DFT results

1. BaSn2S4 [Pnma], (101) surface, ending in half a plane of Sn over 2 S: r²SCAN+rVV10 surface energy 0.33 J/m2
2. In$_{4}$PdCa [Cmcm], (100) facet, In4PdCa termination above In4PdCa: r2SCAN surface energy 0.83 J/m2
3. BaSr4O5 [C2/m], (010) surface, ending in BaSr4O5 over BaSr4O5: r2SCAN surface energy 1.19 J/m2
4. Zn$_{2}$CdSe$_{3}$ [Cc], (010) facet, CdZnSe termination above Se: r²SCAN+rVV10 surface energy 0.52 J/m2
5. FeB-type zirconium monogermanide, (100) facet, Ge termination above Zr: r2SCAN surface energy 2.14 J/m2
6. boron subphosphide (B$_{6}$P) [R$\bar{3}$m], (10$\bar{1}$1) facet, P termination above B: r2SCAN surface energy 2.66 J/m2
7. CdNaSb [Pnma], (101) facet, NaSb termination above Na: r²SCAN+rVV10 surface energy 0.52 J/m2
8. Ba3MgTa2O9 [P-3m1], (0001) surface, ending in half a plane of Mg over Ba: r2SCAN surface energy 1.27 J/m2
9. calcium magnesium nitride (CaMg$_{2}$N$_{2}$) [P$\bar{3}$m1], (0001) facet, Mg termination above N: r2SCAN surface energy 0.95 J/m2
10. Ru$_{2}$Y$_{5}$ [C2/c], (001) facet, Ru termination above Y: r2SCAN surface energy 1.33 J/m2
11. half-Heusler SnCoTa, (100) facet, a half layer of Co termination above TaSn: r2SCAN surface energy 2.51 J/m2
12. disodium tin trioxide (Na$_{2}$SnO$_{3}$) [C2/c], (13$\bar{3}$) facet, O termination above Na$_{2}$SnO: r2SCAN surface energy 0.81 J/m2